DFT results

| crystal | case | functional | remark | ²⁹Si a_iso [MHz] | anisotropic ²⁹Si hyperfine constant b (A∥ = a + 2b) [MHz] |
|---|---|---|---|---|---|
| alpha-quartz O2Si | copper on the silicon site (Cu_{Si}), charge 0, spin 3/2, about C2 symmetry, nucleus: Si with 4 O at 1.61 to 1.63 Å, 3.11 Å from the atom with the most spin, mean of 2 alike, the higher in isotropic coupling's size of 2 such | r²SCAN on HSE06 geometries | the isotropic part lacks core polarization | 3.05 | -0.91 |